formula, space group, theory, formation energy [eV atom⁻¹]
Hg4OF2, I-42d, r2SCAN+rVV10, -0.9